At the DFT-PBEsol level, antipolar orthorhombic (Pbca) Hf0.5Zr0.5O2 with Y on 12.5% of the cation sites and compensating vacancies on 3.12% of the O sites (clamped to the polar phase's (001) plane at 0% biaxial strain, in its own lowest orientation, one quasi-random Hf14Zr14Y4O62 cell) (remark: not checked against measurements) shows a theoretical band gap (counting any defect levels) of 3.75 eV.